B₅N₄As (I4̄m2, no. 119) by DFT (PBEsol) -> volume 7.2 Å³ per atom
Co4Ni4CuRu5 (Pm) by SevenNet-0 (machine-learned potential) -> volume 12.1 Å³ per atom
ordered LaPdSi₀.₅Ge₁.₅ (Amm2, no. 38) by hybrid DFT (HSE06) -> volume 20.6 Å³ per atom
ScInSe₂ (R3̄m, no. 166) by DFT (r2SCAN) -> volume 25.5 Å³ per atom
Ti₆PtTe₂ (P6̄2m, no. 189) by PET-MAD-S 1.6 (machine-learned potential) -> volume 18.1 Å³ per atom
La₂Sc₂Ge₂N (I4/mmm, no. 139) by DFT (PBEsol) -> volume 21.4 Å³ per atom
NbWCl₈ (C2, no. 5) by DFT (LDA) -> volume 20.6 Å³ per atom
Co₂Au₁₀In₃Sn (Cm, no. 8) by DFT (r2SCAN) (remark: doubtful) -> volume 17.9 Å³ per atom